Q: What does RPBE//rev-vdW-DF2 give for the reaction Al(CH3CH(CH2)CH3)3(g) + 1/3 [CuI]3(g) → Cu(s) + Al(CH3CH(CH2)CH3)2I(g) + CH3C(CH2)CH3(g) + 1/2 H2(g) (remark: this method missed its lab check, putting depositions too far uphill)?
A: The electronic reaction energy is -0.28 eV, the reaction free energy with each gas at 1 bar (200 °C) is -1.23 eV, the reaction free energy with each gas at 1 bar (300 °C) is -1.40 eV and the reaction free energy with each gas at 1 bar (400 °C) is -1.57 eV.

Task: estimate the rev-vdW-DF2 result for the reaction MoO2Cl2(g) + 5 SiH2I2(g) → MoSi2(s) + SiCl2(g) + 2 SiO(g) + 5/2 H2(g) + 5 HI(g) + 5 I(g) (remark: this method missed its lab check, putting depositions too far uphill).
Answer: electronic reaction energy 13.42 eV, reaction free energy with each gas at 1 bar (200 °C) 7.90 eV, reaction free energy with each gas at 1 bar (300 °C) 6.83 eV and reaction free energy with each gas at 1 bar (400 °C) 5.76 eV

Q: What does optB88-vdW//rev-vdW-DF2 give for the reaction Ni(Me-amd)2(g) + 7/2 CH3OH(g) → Ni(s) + 7/2 CO(g) + 2 N2(g) + 8 CH4(g) (Me-amd: N,N'-dimethylacetamidinate) (remark: this method missed its lab check, putting depositions too far uphill)?
A: The electronic reaction energy is -1.93 eV, the reaction free energy with each gas at 1 bar (200 °C) is -8.62 eV, the reaction free energy with each gas at 1 bar (300 °C) is -9.82 eV and the reaction free energy with each gas at 1 bar (400 °C) is -11.02 eV.

Task: estimate the optB88-vdW//rev-vdW-DF2 result for the conversion of TiF₄(g) + 6 SiH₃Cl(g) into TiSi₂(s) + SiF₄(g) + 3 SiCl₂(g) + 9 H₂(g) (remark: this method missed its lab check, putting depositions too far uphill).
Answer: electronic reaction energy 2.90 eV, reaction free energy with each gas at 1 bar (200 °C) -0.60 eV, reaction free energy with each gas at 1 bar (300 °C) -1.25 eV and reaction free energy with each gas at 1 bar (400 °C) -1.91 eV

Q: What does rev-vdW-DF2 give for the reaction CoH(PF3)4(g) + 2 SiH3CH3(g) → CoSi2(s) + 4 PF3(g) + 5/2 H2(g) + 2 CH4(g) (remark: this method missed its lab check, putting depositions too far uphill)?
A: The electronic reaction energy is -0.19 eV, the reaction free energy with each gas at 1 bar (200 °C) is -3.94 eV, the reaction free energy with each gas at 1 bar (300 °C) is -4.66 eV and the reaction free energy with each gas at 1 bar (400 °C) is -5.38 eV.

Task: estimate the RPBE//rev-vdW-DF2 result for the reaction [Al(N(CH3)2)3]2(g) + 1/2 [RhCl(CO)2]2(g) → RhAl(s) + Al(N(CH3)2)2Cl(g) + 4 CH3NCH2(g) + 2 CO(g) + 2 H2(g) (remark: this method missed its lab check, putting depositions too far uphill).
Answer: electronic reaction energy 3.99 eV, reaction free energy with each gas at 1 bar (200 °C) -2.48 eV, reaction free energy with each gas at 1 bar (300 °C) -3.64 eV and reaction free energy with each gas at 1 bar (400 °C) -4.80 eV

Task: estimate the rev-vdW-DF2 result for the reaction Ru(acac)2(CO)2(g) + 2 BH3(g) → Ru(s) + 2 BH2OC(CH3)(CHC(CH3)(O))(g) + 1/3 CHCCHCO(g) + 2/3 HCHO(g) + 1/2 O2(g) (acac: acetylacetonate) (remark: this method missed its lab check, putting depositions too far uphill).
Answer: electronic reaction energy -0.45 eV, reaction free energy with each gas at 1 bar (200 °C) -0.71 eV, reaction free energy with each gas at 1 bar (300 °C) -0.79 eV and reaction free energy with each gas at 1 bar (400 °C) -0.86 eV

Task: estimate the rev-vdW-DF2 result for the reaction Ir(hfac)(CO)2(g) + HCOOH(g) → Ir(s) + 2 CF3CHO(g) + 4 CO(g) + 1/2 H2(g) (hfac: hexafluoroacetylacetonate) (remark: this method missed its lab check, putting depositions too far uphill).
Answer: electronic reaction energy 4.47 eV, reaction free energy with each gas at 1 bar (200 °C) 0.52 eV, reaction free energy with each gas at 1 bar (300 °C) -0.21 eV and reaction free energy with each gas at 1 bar (400 °C) -0.93 eV

Task: estimate the r2SCAN+rVV10//rev-vdW-DF2 result for the reaction PtF6(g) + 3 (CH3)3CNH2(g) → Pt(s) + 3 CH3C(CH2)NH2(g) + 3/2 C2H4(g) + 6 HF(g) (remark: this method missed its lab check, putting depositions too far uphill).
Answer: electronic reaction energy -2.71 eV, reaction free energy with each gas at 1 bar (200 °C) -7.85 eV, reaction free energy with each gas at 1 bar (300 °C) -8.84 eV and reaction free energy with each gas at 1 bar (400 °C) -9.82 eV

Q: What does optB88-vdW//rev-vdW-DF2 give for the reaction Co(acac)2(g) + CH3CH(CH3)OH(g) → Co(s) + CH3C(CH3)O(g) + 4 C2H4(g) + 2 CO2(g) (acac: acetylacetonate) (remark: this method missed its lab check, putting depositions too far uphill)?
A: The electronic reaction energy is 2.74 eV, the reaction free energy with each gas at 1 bar (200 °C) is -1.46 eV, the reaction free energy with each gas at 1 bar (300 °C) is -2.25 eV and the reaction free energy with each gas at 1 bar (400 °C) is -3.03 eV.

Q: What does r2SCAN+rVV10//rev-vdW-DF2 give for the reaction Rh(C2H4)2(acac)(g) + 3/14 CH3OH(g) → Rh(s) + 5/7 Hacac(g) + 17/7 C2H4(g) + 3/14 HCHO(g) + 4/7 CO(g) (Hacac: acetylacetone (enol), acac: acetylacetonate) (remark: this method missed its lab check, putting depositions too far uphill)?
A: The electronic reaction energy is 1.55 eV, the reaction free energy with each gas at 1 bar (200 °C) is -0.73 eV, the reaction free energy with each gas at 1 bar (300 °C) is -1.16 eV and the reaction free energy with each gas at 1 bar (400 °C) is -1.58 eV.

Task: estimate the RPBE//rev-vdW-DF2 result for the reaction MoCp(CO)2(NO)(g) + 1/9 NH3(g) → Mo(s) + 5/6 CpH(g) + 17/6 CO(g) + 5/9 N2(g) + 1/6 H2O(g) (remark: this method missed its lab check, putting depositions too far uphill).
Answer: electronic reaction energy 1.52 eV, reaction free energy with each gas at 1 bar (200 °C) -1.02 eV, reaction free energy with each gas at 1 bar (300 °C) -1.51 eV and reaction free energy with each gas at 1 bar (400 °C) -1.98 eV